DFT results

Calculations on Rh3TiMg2 (P4/mmm) with r2SCAN yield a reflectivity at 450 nm of 49 %, a reflectivity at 550 nm of 48 %, a reflectivity at 633 nm of 52 % and a reflectivity at 650 nm of 54 %.
With r2SCAN, we obtain for Au2CuMg8 (C2/m) a reflectivity at 450 nm of 73 %, a reflectivity at 550 nm of 81 %, a reflectivity at 633 nm of 81 % and a reflectivity at 650 nm of 80 %.
With r2SCAN, we obtain for Sn2GaCa2 (C2/m) a reflectivity at 450 nm of 59 %, a reflectivity at 550 nm of 50 %, a reflectivity at 633 nm of 52 % and a reflectivity at 650 nm of 52 %.
With r2SCAN, we obtain for IrRh3 (P4/mmm) a reflectivity at 450 nm of 78 %, a reflectivity at 550 nm of 82 %, a reflectivity at 633 nm of 81 % and a reflectivity at 650 nm of 81 %.
Calculations on AuAgLa4N (Cmcm) with r2SCAN yield a reflectivity at 450 nm of 46 %, a reflectivity at 550 nm of 51 %, a reflectivity at 633 nm of 54 % and a reflectivity at 650 nm of 54 %.
With r2SCAN, we obtain for Ru5VNb4 (P4/mmm) a reflectivity at 450 nm of 62 %, a reflectivity at 550 nm of 59 %, a reflectivity at 633 nm of 59 % and a reflectivity at 650 nm of 59 %.
Calculations on ScHf2Pd4Ge4 (Immm) with r2SCAN yield a reflectivity at 450 nm of 51 %, a reflectivity at 550 nm of 48 %, a reflectivity at 633 nm of 50 % and a reflectivity at 650 nm of 50 %.
Calculations on SrGe2As2 (R-3m) with r2SCAN+rVV10 yield a reflectivity at 450 nm of 56 %, a reflectivity at 550 nm of 47 %, a reflectivity at 633 nm of 46 % and a reflectivity at 650 nm of 46 %.